r2SCAN meta-GGA gives an undercoordinated C atom with three Si neighbours near the interface of 4H-SiC/SiO2 on the polar faces of the 4H-SiC (0.8 Å into the 4H-SiC from interface 2, the C face, (000-1), of 4H-SiC against SiO2, total charge 0, reaction: C-H + H′2 → C-H′ + HH′) (remark: one path at one site in one model; the same calculation in HSE06 missed its lab check) an IS energy vs. isolated neutral passivated site + H2(g) of 0.01 eV, a saddle-point energy measured from the neutral passivated site and a gas-phase H2 molecule at infinite separation of 3.40 eV and an energy of the final state with respect to the neutral passivated site alone and a free H2 molecule of 0.08 eV.